Sr₂Ni₄SiGe₃ (Amm2, orthorhombic); r²SCAN; density 6.206 g/cm³; mean distance to the nearest neighbour 2.494 Å; lattice constant a 5.848 Å; lattice constant b 5.839 Å; lattice constant c 10.28 Å; mean distance from Si to its 4 nearest neighbours 2.271 Å
barium molybdenum oxide (Ba₃MoO₆) (R-3, rhombohedral); mBEEF; calculated band gap 2.85 eV
I₈Br₃Cl (P1, triclinic); PET-OMAD-S+D3(BJ) (machine-learned potential); bulk modulus 13 GPa
AgAlSe₂O₈ (C2/m, monoclinic); HSE; calculated smallest direct gap 3.944 eV